Computed values

Within r²SCAN, an O atom (bonded to 2 In and 1 Ga; 3.75 Å from the defect) at interstitial H (charge +1; as a hydroxyl; nearest metals In at 2.4 Å, In at 2.4 Å, In at 2.7 Å, Ga at 2.7 Å and Ga at 2.9 Å) in non-crystalline In-Ga oxide of metal composition In:Ga = 2:1 (remark: such values missed their lab check; a learned potential made the glass) is found to have a nuclear quadrupole coupling constant C_Q of ¹⁷O of 3.82 MHz and an EFG tensor asymmetry of 0.61.
A Zn atom (bonded to 4 O; to 5 O without the defect; 2.28 Å from the defect) at an O vacancy (charge +2; the missing O was bonded to 1 In, 1 Ga and 2 Zn; nearest metals Zn at 2.1 Å, Zn at 2.3 Å, Ga at 2.3 Å, In at 2.6 Å and Ga at 2.9 Å) in amorphous multicomponent oxide with In, Ga and Zn cations in a mole ratio of 1:1:4 was studied in HSE06 on r2SCAN geometries (remark: such values missed their lab check; a learned potential made the glass), where its QCC C_Q for Zn-67 equals 15.8 MHz.
Cr_1 on clean InAs(110) was studied in r2SCAN+rVV10 (remark: this method missed its lab check on barriers; the adatom is metastable, as it's lower once it enters or rearranges the surface; it may sink or react before it hops; it lies within the top layers, so is no ordinary adatom; the saddle lies beneath the surface), where its E_d (hopping, second easiest direction) equals 0.634 eV.
H_i in a-In-Sn-O (In:Sn = 5:1) (Fermi level at the conduction band minimum, against ½H2) was studied in r²SCAN (remark: a learned potential made the glass; the activation energy is too high, to judge by measurements on In-Ga-Zn oxides), where its SD over samples of E_f,min + E_m,LR, q = +1 equals 0.09 eV.
Within r2SCAN-D4//ωB97X-D3(BJ), the gas-phase dissociative ionization e⁻ + Te(NHMe)(NEtMe) → Te(NHMe)⁺ + NEtMe + 2 e⁻ (remark: not checked against measurements; a ground state's spin is unsure) is found to have a thermochemical threshold E_th(0 K) of 9.25 eV.
Within LAK on r2SCAN geometries, CdTe (F-43m) with P on 3.12% of the Te sites (4.5×10²⁰ cm⁻³) (periodic array of neutral dopants, at the undoped r2SCAN+rVV10 lattice, no spin-orbit coupling) (remark: not checked against measurements) is found to have an E_V − E_F of 0.119 eV and a Fermi level position below the conduction band minimum of 1.499 eV.
A freestanding 0.68-nm-thick (111)-oriented thin film of Pt in Fm-3m, cubic (3 atomic layers, with 7.5 N atoms/nm² adsorbed in an ordered layer on the top face) was studied in PBEsol + non-self-consistent spin-orbit coupling, where its electronic density of states D(E_F) per atom of the conducting material equals 1.27 states/(eV atom).
A defect pair of the N interstitial and Si-site As in 4H-SiC (4H polytype, charge +1, C1 symmetry, local vibrational mode: the 2nd highest of 4) was studied in RPBE at r2SCAN's lattice, where its harm. freq. equals 995 cm^-1.
an O vacancy with added F near the interface of Al2O3 on As-terminated GaAs(001) (1.8 Å into the amorphous Al2O3 from interface 1, the upper As-terminated (001) face of GaAs against Al2O3) was studied in HSE (remark: one site in one model; the glass itself may hold the carrier; includes a wider rearrangement of the stack; its depth differs with its charge; this method missed its lab check), where its (+1/-1) charge transition level above the VBM of GaAs equals 0.55 eV.
Within HSE06 on r2SCAN geometries, an O atom (bonded to 1 In and 2 Ga; 3.37 Å from the defect) at an O vacancy holding one H (charge +1; as H on metal; the missing O was bonded to 1 In and 2 Ga; nearest metals Ga at 1.9 Å, In at 2.2 Å, Ga at 2.3 Å, Ga at 3.1 Å and Ga at 3.7 Å) in non-crystalline In-Ga oxide of metal composition In:Ga = 1:2 (remark: such values missed their lab check; a learned potential made the glass) is found to have a nuclear quadrupole coupling constant C_Q of ¹⁷O of 5.75 MHz.
Within rev-vdW-DF2, adsorbed BF₂ on Rh(100) (remark: this method missed its lab check) is found to have a formation energy relative to HF(g), BH₃(g) and H₂(g) of -3.68 eV.
Within PBEsol at r2SCAN's lattice, a defect pair of O-site N and La-site Al in hexagonal La₂O₃ (charge +4, at a 4-fold site of O, C1 symmetry, local vibrational mode: the 3rd highest of 6, mainly a stretch of O-Al) (remark: its lab check passed, but had no case like this) is found to have a harm. freq. of 728 cm^-1.